Na2MgH4 (I4/mmm, No. 139) | LDA (VWN) (remark: doubtful) | hole effective mass mh* harmonically averaged over directions 0.896 m_e
Y3TaO7 (Cmcm, No. 63) | HSE06 | distance from O to its farthest first-shell neighbor 2.358 Å
LiInGeSe4 (I-4, No. 82) | GAM | atomic volume 28.6 Å³ per atom
CuScSeTe (R3m, No. 160) | HSE06 | E_form -0.98 eV atom⁻¹
Ruddlesden-Popper Sr2MoO4 | PBEsol+DMFT | largest local d moment surviving at long times in the paramagnet 0.858 μB | largest equal-time local magnetic moment of any d shell 1.847 μB | quasiparticle mass enhancement factor m*/mb 2.018
Mg4PdZn2 (R-3m, No. 166) | PBEsol | E_form -0.23 eV atom⁻¹
CdCuZn2O4 (P2/m, No. 10), at a pressure of 4 GPa | r²SCAN | DOS within ~0.2 eV of EF 0.415 states/eV per atom
C18H10Cl2 (P-1, No. 2) | TASK (remark: doubtful) | electron effective mass 5.10 m_e
C17H10N5O8Te4 (P-1, No. 2) | rVV10 | bulk modulus 16 GPa
YB2C (Pmma, No. 51) | HISS | DOS within ~0.2 eV of EF 0.193 states/eV per atom
Ta4RuFe3 (P4/mmm, No. 123) | HSE06 | magnetic moment 0.54 μB per atom
CsK2TlCl4 (P2/m, No. 10), (010)-plane biaxial strain: +1.5%, cell clamped out of plane | LDA | calculated Eg (direct) 3.863 eV
BaPb2Ta2O8 (R3m, No. 160) | LAK | hole effective mass mh* harmonically averaged over directions 1.264 m_e
Ti4W5 (P-3m1) | PBEsol | bulk modulus 205 GPa
cubic Hf3N4 (I-43d, No. 220), uniaxially strained by -1.2% along [111] | HISS | electron effective mass 0.38 m_e
Sr4CaZn (P4/mmm), -2.4% biaxial strain in the (001) plane | r²SCAN | atomic volume 43.2 Å³ per atom
CuFeBr2I2 (P1, No. 1), biaxially strained by -1% in the (001) plane | MACE-MPA-0 (machine-learned potential) | strain energy per atom 0.162 meV per atom | direction-averaged in-plane stress σip (positive for tension) -0.068 GPa
R-Nb2O5, (100)-plane biaxial strain: +1.5%, cell clamped out of plane | DD-r2SCANH | calculated band gap 4.76 eV [measured: unstrained Nb2O5 (amorphous): band gap = 3.4 eV]
K2SCl4I2 (I4/mmm, No. 139) | LDA | electron effective mass 0.21 m_e
IrGa (Pnma), on the lattice of IrSi | r²SCAN | calculated band gap 0.00 eV
Cu2SnSeTe2 (Cmc21) | BEEF-vdW | calculated band gap 0.00 eV
FePt2Mn (Pmmm, No. 47) | rVV10 (remark: not the ground state; without LO-TO splitting) | highest Γ-point phonon frequency 234 cm^-1
NpCo2 (Fd-3m, No. 227) | PBEsol+SOC (remark: doubtful: a missing or small moment may come from starting with too little spin, or none) | magnetic moment 0.00 μB per atom
In2Si2O7 (C2/m), +0.8% uniaxial strain along [001] | HSE06 | calculated Eg (direct) 4.808 eV | strain energy per atom 0.330 meV per atom | uniaxial stress σ (positive in tension) 1.262 GPa
Be8CoIrAl2 (P-4m2, No. 115), uniaxially strained by -1% along [100] | PBEsol0 (remark: doubtful: the k-points may have missed a band edge, or a crossing of bands) | calculated band gap 1.33 eV
ordered MgSn0.5Si0.5N2 (I-42m, No. 121), uniaxially strained by +0.5% along [001] | DSH | E_onset (α = 10 μm⁻¹) 4.739 eV | reflectivity at 589 nm 13.02 % | RI at 589 nm 2.129 | extinction coefficient at 589 nm 0.000 | RI at 193 nm 2.807 | extinction coefficient at 193 nm 0.767
ordered HgS0.5Se0.5 (R3m, No. 160), R3m-ordered, unlike-pair fraction 38% | PET-OMat-S (machine-learned potential) | atomic volume 28.9 Å³ per atom
CaNiN (P4/mmm), +1.6% uniaxial strain along [001], other dimensions held | mTASK | DOS within ~0.2 eV of EF 0.465 states/eV per atom | average vF 5.005 10⁵ m/s
HfZrO4 (P4/nmm) | HLE17 | electron effective mass 1.18 m_e
TaZnGa2 (P4/mmm), on the lattice of TaZnAl2 | LDA (remark: doubtful) | average vF 6.053 10⁵ m/s
ordered Cs0.5K0.5GeH3 (Pm, No. 6) | vdW-DF3-opt2 | hole effective mass mh* harmonically averaged over directions 1.184 m_e
CaO, uniaxially strained by +2.4% along [110] | rigid-ion Morse (force field) | strain energy per atom 3.332 meV per atom | uniaxial stress σ (positive in tension) 3.276 GPa